When the reaction OH(surface) + 1/2 F2(g) → F(surface) + 1/2 O2(g) + 1/2 H2(g) on rearranged form of hydroxylated tetragonal SrTiO3(001), SrO-ended, with OH that bridge two Sr and lattice OH, after replacing 0.8 OH per nm² by F (1.21 nm² cell) is calculated with HSE06//r2SCAN+rVV10 (remark: not checked against measurements), the cumulative average reaction energy up to this coverage, starting from zero is -1.10 eV.